Computed values

[r²SCAN+rVV10] NbWTa2Te8 (space group Pmm2): density of states within about 0.4 eV of the Fermi energy = 0.555 states/eV per atom
[DFT-r2SCAN] Y2ScCu9 (space group R-3m): density of states within about 0.4 eV of the Fermi energy = 0.616 states/eV per atom